LDA predicts that Sn$_3$Nb$_2$Ti$_3$ (P6$_3$/mcm, hexagonal) has a mass density of 7.58 g/cc and a D(E$_F$) of 0.83 per eV per atom.

r²SCAN+D4 gives α-GeSe (Pnma, orthorhombic) a mass density of 5.22 g/cc and a ΔE vs. competing phases of 18 meV per atom. Experiment gives it a density of 5.6 g/cm³ (orthorhombic, 298 K).

r²SCAN gives AlPd$_5$P (P4/mmm, tetragonal) a mass density of 9.55 g/cc, a ΔE vs. competing phases of -31 meV per atom, a cohesive energy of 4.60 eV atom⁻¹ and a D(E$_F$) of 0.13 per eV per atom.

r²SCAN predicts that LuOs2BC (Cmcm) has a mass density of 14.61 g/cc, a ΔE vs. competing phases of 83 meV per atom, a cohesive energy of 7.21 eV atom⁻¹ and a D(E$_F$) of 0.58 per eV per atom.

r²SCAN predicts that Ni$_2$TbB$_6$ (Immm, orthorhombic) has a mass density of 7.00 g/cc and a D(E$_F$) of 0.282 per eV per atom.

r²SCAN gives ThNa$_2$As$_2$ (Pnma, orthorhombic) a mass density of 5.50 g/cc, a ΔE vs. competing phases of 134 meV per atom and a cohesive energy of 3.69 eV atom⁻¹.

r²SCAN predicts that FeMnTaSi (F$\bar{4}$3m, cubic) has a mass density of 10.92 g/cc, a ΔE vs. competing phases of 126 meV per atom and a cohesive energy of 5.44 eV atom⁻¹.

r²SCAN predicts that SrNi4Al (Cmmm) has a mass density of 6.55 g/cc, a ΔE vs. competing phases of 105 meV per atom, a cohesive energy of 4.19 eV atom⁻¹ and a D(E$_F$) of 0.67 per eV per atom.